Computed values

clean Ir(111) surface, band of the bend of IrH bonded to 9 Ir and Si (mixed with the rock of SiH2 bonded to three Ir; symmetric Ir-Si stretch of SiH2 bonded to three Ir; 2 modes per cell) at the reacting site before the step SiH3* → SiH2* + H* (earlier: SiH4 dissociates at its bond to H), in-plane cell area of 1.0 nm² by r²SCAN+rVV10 (remark: not checked against measurements; one H had left the Si atom beforehand, which the equation doesn't show) → IR intensity per cell with the field normal to the surface 2.0 km/mol
C (Fd-3m), Al on C's site next to interstitial C, charge -2, Cs symmetry, atom: the defect's C, with 3 C as neighbours by r2SCAN (remark: the defect has a further local mode, which wasn't calculated) → largest eigenvalue of the on-site force-constant matrix (all other atoms held fixed) 94.2 eV/Å², middle eigenvalue of the on-site force-constant matrix with all other atoms held fixed 73.0 eV/Å², smallest eigenvalue of the on-site force-constant matrix with all other atoms held fixed 14.8 eV/Å²
bulk CrF3 (R-3c), etch reaction CrF3(s) + Hacac(g) → CrF2(acac)(g) + HF(g) by RPBE//r²SCAN+rVV10 (remark: only r2SCAN+rVV10 has a lab check's verdict) → ΔE<sub>overall</sub> per atom removed 1.31 eV
the second transition state in the aqueous cleavage of the Si-H bond of Si-H at a corner of a ten-atom cage cut from silicon and capped with H, as on a (111) face (a cluster model of silicon) by water (helped by NH3), 3 further explicit waters, etchant at 1 mol/L, associative path; at this point: Si-H breaks by B3LYP-D4/C-PCM → Si–H distance to the leaving group 2.284 Å, unsigned wavenumber of the imaginary mode 249 cm-1
NbC (Fm-3m), F trapped at a vacancy of C, F next to 6 Nb and 12 C by r2SCAN (remark: rough, from a coarse k-mesh) → relaxation volume 4.8 Å3
gaseous SF2Br, name: bromodifluorosulfur by binary-encounter-Bethe (BEB) theory on G0W0 levels//ωB97X-D3(BJ) (remark: not checked against measurements) → electron energy at the ionization cross section maximum 86 eV
cubic boron arsenide (F-43m), P interstitial (P<sub>i</sub>), lowest-energy structure on the migration pathway by r2SCAN (remark: a rival form or path lies close; not checked against measurements) → lowest principal value of the elastic dipole tensor for q = +1, E<sub>F</sub> = E<sub>VBM</sub> (positive = expansive) 16.3 eV, elastic dipole tensor, middle principal component, q = +1, E<sub>F</sub> at VBM, positive if the defect expands the lattice 17.7 eV, maximum principal elastic dipole, charge +1, E<sub>F</sub> − E<sub>VBM</sub> = 0 (positive for expansion) 37.7 eV
amorphous In-Ga-Zn-O (In:Ga:Zn = 1:4:1), Ga atom (neighbours O at 1.91, 1.96 and 1.96 Å; H at 1.67 Å; nearest metal Ga at 2.64 Å; 1.67 Å from the defect) at an O vacancy with one H 2.2 Å away (charge 0; as H on metal; the missing O was bonded to 3 Ga; the metals nearest to the vacant site are Ga at 1.6 Å, Ga at 1.7 Å, Ga at 2.4 Å, Ga at 3.7 Å and Ga at 3.7 Å) by LAK on r²SCAN geometries (remark: a learned potential made the glass; this form is never the stable one in HSE06) → spin-up minus spin-down s-electron count in the atomic PAW sphere -0.007 electrons, p component of the local spin magnetization in the PAW sphere 0.073 electrons, d-orbital spin population in the atom's PAW sphere 0.024 electrons
the aqueous oxidation of the Si-Ge bond of SiF3-Ge(GeH3)3 (a cluster model of SiGe) by H2O2, 3 further explicit waters, etchant at 1 mol/L, multistep oxidation by LC-ωPBE-D3(BJ)/SMD//B3LYP-D4 (remark: this method missed its lab check; ωB97M-V's barriers for Ge and SiGe are far above those from measured etch rates) → maximum Gibbs energy rise from the reactants or any minimum to a later transition state at 25 °C 87.1 kJ/mol, log10 of the pseudo-first-order Eyring rate constant per bond in s⁻¹ at 25 °C and 1 mol/L etchant -2.5
wurtzite gallium nitride (P6<sub>3</sub>mc), Ca on the Ga site (Ca<sub>Ga</sub>), charge +1, spin 1, about Cs symmetry, nucleus: Ga with 4 N at 1.93 to 1.95 Å, 4.68 Å from the atom with the most spin, mean of 2 alike by PBEsol on HSE06 geometries (remark: the isotropic part lacks core polarization) → isotropic hf interaction constant a of ⁶⁹Ga -7.26 MHz, dipolar hyperfine coupling T(⁶⁹Ga) (A∥ = A<sub>iso</sub> + 2T) 1.32 MHz
interstitial H near the interface of amorphous HfO2 on amorphous SiO2, 0.8 Å into the amorphous HfO2 from interface 1, bonded to 1 O at charge +1, bonded to 2 Hf at charge -1 by HISS (remark: one site in one model; shallow levels aren't counted) → equilibrium charge state for E<sub>F</sub> = E<sub>VBM</sub> of a-HfO<sub>2</sub> 1 e, q(E<sub>F</sub> = E<sub>CBM</sub>), a-HfO<sub>2</sub> -1 e
amorphous ternary oxide containing gallium and zinc in a mole ratio of 5 to 1, O atom (bonded to 2 Ga and 1 Zn; 2.32 Å from the defect) at interstitial H (charge -1; as a hydroxyl; nearest metals Ga at 2.4 Å, Ga at 2.5 Å, Zn at 2.8 Å, Ga at 2.9 Å and Ga at 3.0 Å) by HSE06 on r²SCAN geometries (remark: such values missed their lab check; a learned potential made the glass; metals trap two of the electrons; includes a lasting rearrangement of the glass) → ¹⁷O NMR quadrupolar coupling parameter C_Q 4.71 MHz